Bi2Sn2Te5 [P-3m1] by r2SCAN+rVV10 => phonon band centre 85 1/cm, Debye temperature Θ<sub>D</sub> based on the mean phonon frequency ⟨ω⟩ 163 K, largest phonon DOS gap 0 1/cm, zero-point energy correction 15.8 meV/atom, constant-volume specific heat capacity at 298 K 0.171 J g⁻¹ K⁻¹
CoPt3O6 [Cmmm] by r2SCAN+U => Co phonon band center 169 1/cm, Pt phonon band center 193 1/cm, O phonon band center 534 1/cm
Ag3NbS4 [P-43m] by r2SCAN+rVV10 => Ag phonon band center 84 1/cm, Nb phonon band center 220 1/cm, S phonon band center 261 1/cm
orthorhombic ordered Cd<sub>0.2</sub>Zn<sub>0.8</sub>Se<sub>0.8</sub>S<sub>0.2</sub> [Imm2] by r²SCAN => Cd phonon band center 102 1/cm, Zn phonon band center 145 1/cm, Se phonon band center 160 1/cm, S phonon band center 262 1/cm
tetragonal Ba<sub>3</sub>Sc<sub>2</sub>O<sub>5</sub>Te [P4/mmm] by r²SCAN => Ba phonon band center 100 1/cm, Sc phonon band center 289 1/cm, O phonon band center 345 1/cm, Te phonon band center 90 1/cm
monoclinic magnesium aluminum oxide Mg<sub>5</sub>Al<sub>7</sub>O<sub>16</sub> [P2/m] by r²SCAN => Mg phonon band center 352 1/cm, Al phonon band center 396 1/cm, O phonon band center 491 1/cm
monoclinic barium bismuth magnesium fluoride BaBiMgF<sub>7</sub> [P2<sub>1</sub>/c] by r²SCAN => Ba phonon band center 92 1/cm, Bi phonon band center 109 1/cm, Mg phonon band center 346 1/cm, F phonon band center 256 1/cm
rhombohedral titanium niobium oxide TiNb<sub>3</sub>O<sub>6</sub> [R-3] by r2SCAN+U => Ti phonon band center 302 1/cm, Nb phonon band center 247 1/cm, O phonon band center 440 1/cm
orthorhombic cesium gold silicide Cs<sub>3</sub>AuSi<sub>4</sub> [Pmmn] by r²SCAN => Cs phonon band center 52 1/cm, Au phonon band center 75 1/cm, Si phonon band center 252 1/cm
C8H4KNO2 [P21/c] by r2SCAN+rVV10 => K phonon band center 126 1/cm, C phonon band center 881 1/cm, O phonon band center 487 1/cm, N phonon band center 673 1/cm, H phonon band center 1650 1/cm
HP-potassium triborate by r²SCAN => K phonon band center 125 1/cm, B phonon band center 876 1/cm, O phonon band center 590 1/cm
tetragonal Sr<sub>2</sub>CuGaO<sub>3</sub>S [P4/nmm] by r²SCAN => Sr phonon band center 143 1/cm, Cu phonon band center 97 1/cm, Ga phonon band center 242 1/cm, O phonon band center 382 1/cm, S phonon band center 232 1/cm
monoclinic La<sub>2</sub>NI<sub>3</sub> [C2/m] by r2SCAN+rVV10 => La phonon band center 119 1/cm, N phonon band center 360 1/cm, I phonon band center 83 1/cm
GeV4Te4S4 [F-43m] by r²SCAN => phonon band centre 193 1/cm, Debye temperature Θ<sub>D</sub> based on the mean phonon frequency ⟨ω⟩ 370 K, largest phonon DOS gap 42 1/cm, zero-point energy correction 35.9 meV/atom, constant-volume specific heat capacity at 298 K 0.325 J g⁻¹ K⁻¹
MgCd3Te4 [Amm2] by r2SCAN+rVV10 => Mg phonon band center 227 1/cm, Cd phonon band center 95 1/cm, Te phonon band center 104 1/cm
triclinic LiMnO(PO<sub>4</sub>) [P-1] by r2SCAN+U => Li phonon band center 311 1/cm, Mn phonon band center 343 1/cm, P phonon band center 632 1/cm, O phonon band center 515 1/cm
perovskite sodium metaantimonate by r²SCAN => Na phonon band center 214 1/cm, Sb phonon band center 247 1/cm, O phonon band center 440 1/cm
orthorhombic Li<sub>3</sub>GaSiO<sub>5</sub> [Pna2<sub>1</sub>] by r²SCAN => Li phonon band center 420 1/cm, Ga phonon band center 254 1/cm, Si phonon band center 582 1/cm, O phonon band center 492 1/cm
Ag3VSe3S [R3m] by r2SCAN+rVV10 => Ag phonon band center 91 1/cm, V phonon band center 270 1/cm, Se phonon band center 154 1/cm, S phonon band center 268 1/cm
tetragonal lithium cadmium zirconium fluoride Li<sub>2</sub>CdZrF<sub>8</sub> [I-4] by r²SCAN => Li phonon band center 398 1/cm, Cd phonon band center 136 1/cm, Zr phonon band center 245 1/cm, F phonon band center 298 1/cm
monoclinic CsLi<sub>2</sub>(OH)<sub>3</sub> [P2<sub>1</sub>/m] by r²SCAN => Cs phonon band center 66 1/cm, Li phonon band center 424 1/cm, O phonon band center 313 1/cm, H phonon band center 1628 1/cm
orthorhombic cesium palladium chloride CsPdCl<sub>3</sub> [Ibam] by r2SCAN+rVV10 => Cs phonon band center 56 1/cm, Pd phonon band center 151 1/cm, Cl phonon band center 178 1/cm
half-Heusler TaRuSb by r²SCAN => Ta phonon band center 140 1/cm, Ru phonon band center 205 1/cm, Sb phonon band center 165 1/cm
rhombohedral Y<sub>4</sub>Ti<sub>3</sub>GeO<sub>14</sub> [R-3m] by r²SCAN => Y phonon band center 161 1/cm, Ti phonon band center 288 1/cm, Ge phonon band center 270 1/cm, O phonon band center 434 1/cm
hexagonal neodymium(III) phosphate (NdPO<sub>4</sub>) [P6<sub>2</sub>22] by r²SCAN => Nd phonon band center 140 1/cm, P phonon band center 650 1/cm, O phonon band center 501 1/cm
rhombohedral rubidium ytterbium oxide RbYbO<sub>2</sub> [R-3m] by r²SCAN => Rb phonon band center 102 1/cm, Yb phonon band center 134 1/cm, O phonon band center 359 1/cm
tetragonal Ca<sub>4</sub>P<sub>2</sub>Te [I-42d] by r2SCAN+rVV10 => Ca phonon band center 170 1/cm, P phonon band center 208 1/cm, Te phonon band center 103 1/cm
monoclinic copper iron vanadium oxide CuFeV<sub>2</sub>O<sub>7</sub> [C2] by r2SCAN+U => Cu phonon band center 114 1/cm, Fe phonon band center 226 1/cm, V phonon band center 390 1/cm, O phonon band center 415 1/cm
hexagonal MnPtGa [P6<sub>3</sub>/mmc] by r²SCAN => Mn phonon band center 165 1/cm, Pt phonon band center 98 1/cm, Ga phonon band center 167 1/cm
tetragonal hafnium cobalt silicide HfCo<sub>2</sub>Si<sub>2</sub> [I4/mmm] by r²SCAN => Hf phonon band center 105 1/cm, Co phonon band center 256 1/cm, Si phonon band center 384 1/cm
rhombohedral silver tantalum tungsten oxide AgTaWO<sub>6</sub> [R3] by r²SCAN => Ag phonon band center 90 1/cm, Ta phonon band center 175 1/cm, W phonon band center 193 1/cm, O phonon band center 432 1/cm
SrPd2Si2 [I4/mmm] by r²SCAN => Sr phonon band center 129 1/cm, Pd phonon band center 110 1/cm, Si phonon band center 256 1/cm